Calculations on a 2D form of Pb₂SBr₂ [No. 63] (N = 2 layers) with rev-vdW-DF2 yield an E_vac − E_VBM of 5.46 eV. With LDA, we obtain for a (010)-oriented MgZn₃O₄ surface [No. 11] (t_film = 6.0 Å) an E_vac − E_VBM of 4.99 eV. Calculations on a (110) film of BeGeN2 (about 7 Å thick (on the ordered crystal's own axes), with Mg for the outermost Be) with r2SCAN yield an E_vac − E_VBM of 4.58 eV. With HSE06, we obtain for a (001)-oriented FrGaS₂ surface [No. 15] (t_film = 8.2 Å) an E_vac − E_VBM of 5.87 eV. With HISS, we obtain for a (110)-oriented InAlSe₂ surface [No. 2] (t_film = 14.1 Å) an E_vac − E_VBM of 5.37 eV. Calculations on a (110)-oriented BeZnTe₂ surface [No. 122] (t_film = 8.3 Å) with TM yield an E_vac − E_VBM of 5.35 eV. Calculations on a (100)-oriented AgSbS₂ surface [No. 13] (t_film = 9.8 Å) with r2SCAN yield an E_vac − E_VBM of 5.45 eV. Calculations on a (001)-oriented CsBF₄ surface [No. 62] (t_film = 11.5 Å) with r²SCAN+D3(BJ)-ATM+SOC yield an E_vac − E_VBM of 8.85 eV. With HISS, we obtain for a (112̄0)-oriented RbEuS₂ surface [No. 166] (t_film = 4.1 Å) (remark: doubtful: this k-mesh is coarse for a metal) an E_vac − E_VBM of 5.60 eV. Calculations on a (001)-oriented alpha-BaCu₂S₂ surface (t_film = 5.1 Å) with r2SCAN yield an E_vac − E_VBM of 3.79 eV. Calculations on a (100)-oriented PbO surface [No. 19] (t_film = 7.9 Å) with LDA yield an E_vac − E_VBM of 4.86 eV. With LDA, we obtain for a (110)-oriented Sc₄GeTe₄ surface [No. 12] (t_film = 3.8 Å) an E_vac − E_VBM of 4.95 eV. Calculations on a (010)-oriented MgZn₄Se₄Te surface [No. 44] (t_film = 4.1 Å) with SG4 yield an E_vac − E_VBM of 5.38 eV. Calculations on a (112̄0)-oriented PbRuTeO₆ surface [No. 149] (t_film = 7.9 Å) with PBEsol yield an E_vac − E_VBM of 5.67 eV. With SOGGA, we obtain for a 2D form of TiPtSe₄ [No. 12] (layer number N = 1) an E_vac − E_VBM of 5.23 eV. Calculations on a (110)-oriented FrAt surface [No. 221] (t_film = 6.6 Å) with HSE06 yield an E_vac − E_VBM of 5.37 eV.